Ta₃N₅ with an amorphous structure, reaction Ta-N + HCl → Ta-Cl + H-N of one molecule with one Ta-N bond, at a 2.04 Å Ta–N bond taken as representative, attacked Ta coordinated to 5 N, leaving N to 4 Ta at angles of 97°, 98° and 140° to the bond, FS / r2SCAN+rVV10 (remark: a learned potential made the glass; other bonds change too; the molecule splits at another bond first; the attacked bond doesn't fully break) / Ta–N distance (attacked atom to leaving atom): 2.10 angstrom / Ta–Cl distance (attacked atom to the molecule's Cl): 2.50 angstrom / separation between the incoming molecule's Cl and the transferred H: 3.67 angstrom / r(leaving N···transferred H): 1.05 angstrom